According to PW91, a neutral H vacancy defect in CsCaH<sub>3</sub> (cesium calcium hydride) (space group R-3m, #166) (-1% biaxial epitaxial strain on (111) (ordered-phase indexing), 45-atom simulation cell, elemental phases as reference) (remark: doubtful: it includes the strain energy of another functional's geometry) has a formation energy E<sub>f</sub> of 1.8 eV.
According to GGA-PBEsol, a neutral Ti-on-Mg antisite in MgB2TiO6 (space group R-3) (40-atom cell, from the pure elements) has a formation energy E<sub>f</sub> of 0.9 eV.
At the SevenNet-0 (machine-learned potential) level, a neutral Y vacancy defect in Y<sub>2</sub>PCl<sub>3</sub> (space group P4/mmm, #123) (vs. pure elements, 24 atoms/cell) shows a formation energy E<sub>f</sub> of 5.5 eV.
According to LDA, the neutral F interstitial in Li<sub>2</sub>Se (lithium selenide) (space group Immm, #71) (+0.5% biaxial (110) strain, 24-atom supercell, Li-rich conditions) (remark: doubtful: it includes the strain energy of another functional's geometry) has a formation energy E<sub>f</sub> of -2.1 eV.
According to GGA-PBEsol, a neutral O vacancy defect (next to 1 Cd and 3 Zn) in ordered Cd<sub>0.5</sub>Zn<sub>0.5</sub>O (space group P3m1, #156) (vs. pure elements, 32 atoms/cell) has a formation energy E<sub>f</sub> of 3.3 eV.
According to r²SCAN, a neutral Te-on-Bi antisite in a sheet of BiSbTe<sub>3</sub> (vs. pure elements, 20 atoms/cell) (remark: doubtful: it includes the strain energy of another functional's geometry) has a formation energy E<sub>f</sub> of 1.4 eV.
According to revPBE, a neutral Zn vacancy defect (site 1 of 3) in ordered Mg<sub>0.25</sub>Zn<sub>0.75</sub>S (space group P3m1, #156) (vs. pure elements, 32 atoms/cell) (remark: doubtful: it includes the strain energy of another functional's geometry) has a formation energy E<sub>f</sub> of 4.1 eV.
According to PET-OMat-S (machine-learned potential), a neutral Pd-on-Pt antisite in PtPdSi<sub>2</sub> (space group Pmn2<sub>1</sub>, #31) (vs. pure elements, 32 atoms/cell) has a formation energy E<sub>f</sub> of 0.3 eV.
At the MACE-MPA-0 (machine-learned potential) level, a neutral N vacancy in YInN2 (space group R-3m) (28-atom cell, from the pure elements) shows a formation energy E<sub>f</sub> of 2.1 eV.
At the optB88-vdW level, a neutral Al-on-Ti antisite in Ti<sub>2</sub>Al<sub>5</sub> (space group R-3m, #166) (28-atom cell, Ti-rich growth conditions) (remark: doubtful: it includes the strain energy of another functional's geometry) shows a formation energy E<sub>f</sub> of -0.6 eV.
At the LDA level, a neutral Sb-on-Ga antisite (next to 4 As) in Ga<sub>3</sub>AlAs<sub>3</sub>Sb (space group Pm, #6) (vs. pure elements, 32 atoms/cell) (remark: doubtful: it includes the strain energy of another functional's geometry) shows a formation energy E<sub>f</sub> of 1.7 eV.
At the GGA-PBE level, a neutral Si interstitial in Ge5SiN8 (space group I-4) (28-atom cell, from the pure elements) (remark: doubtful) shows a formation energy E<sub>f</sub> of 5.0 eV.
At the PBEsol+D3 level, a neutral Br vacancy defect in PbFCl-type CaFBr (space group P4/nmm, #129) (vs. pure elements, 24 atoms/cell) (remark: doubtful: it includes the strain energy of another functional's geometry) shows a formation energy E<sub>f</sub> of 5.2 eV.
According to r²SCAN, a neutral Ga-on-Al antisite in Ga<sub>2</sub>Al<sub>2</sub>GeO<sub>8</sub> (space group C2/m, #12) (vs. pure elements, 26 atoms/cell) (remark: doubtful: it includes the strain energy of another functional's geometry) has a formation energy E<sub>f</sub> of 3.1 eV.
According to rev-vdW-DF2, a neutral Ge vacancy (site 2 of 2) in Ge2SbAsTe5 (space group P3m1) (36-atom cell, from the pure elements) has a formation energy E<sub>f</sub> of 0.4 eV.
At the PBE+D3 level, a neutral Si vacancy defect in ordered Ge<sub>0.5</sub>Si<sub>0.5</sub>O<sub>2</sub> (space group P2/c, #13) (vs. pure elements, 24 atoms/cell) (remark: doubtful: it includes the strain energy of another functional's geometry) shows a formation energy E<sub>f</sub> of 13.3 eV.
At the revPBE level, the neutral B interstitial in Ti<sub>3</sub>O (space group P-31c, #163) (48-atom cell, Ti-rich growth conditions) (remark: doubtful: it includes the strain energy of another functional's geometry) shows a formation energy E<sub>f</sub> of -0.4 eV.
According to GGA-PBE, a neutral Al vacancy (10-fold site) in La3Al11 (space group C2/m) (28-atom cell, La-rich) (remark: doubtful: it includes the strain energy of another functional's geometry) has a formation energy E<sub>f</sub> of 0.5 eV.
At the r²SCAN level, the neutral Cu interstitial in SnSi<sub>5</sub>Ge<sub>5</sub>C (space group Pm, #6) (vs. pure elements, 24 atoms/cell) (remark: doubtful: it includes the strain energy of another functional's geometry) shows a formation energy E<sub>f</sub> of 0.5 eV.
At the MACE-MPA-0 (machine-learned potential) level, a neutral C vacancy defect in Nb<sub>2</sub>CN (space group R-3m, #166) (vs. pure elements, 28 atoms/cell) shows a formation energy E<sub>f</sub> of 0.7 eV.
At the r2SCAN+D3(BJ)-ATM level, a neutral Ga vacancy defect in In<sub>2</sub>GaP<sub>3</sub> (space group P3m1, #156) (vs. pure elements, 24 atoms/cell) (remark: doubtful: it includes the strain energy of another functional's geometry) shows a formation energy E<sub>f</sub> of 4.6 eV.
At the r²SCAN level, a neutral Cd vacancy defect in ordered Cd<sub>0.5</sub>Hg<sub>0.5</sub>S (space group R3m, #160) (vs. pure elements, 28 atoms/cell) shows a formation energy E<sub>f</sub> of 4.2 eV.
At the r2SCAN+D3(BJ) level, a neutral Mg vacancy defect in ringwoodite (magnesium orthosilicate) (vs. pure elements, 56 atoms/cell) shows a formation energy E<sub>f</sub> of 9.2 eV.
At the PBE+D3 level, the neutral H interstitial in ordered GaSe<sub>0.75</sub>S<sub>0.25</sub> (space group P3m1, #156) (biaxially strained by +2% in the (0001) plane, supercell of 32 atoms, pure-element chemical potentials) (remark: doubtful: it includes the strain energy of another functional's geometry) shows a formation energy E<sub>f</sub> of 1.3 eV.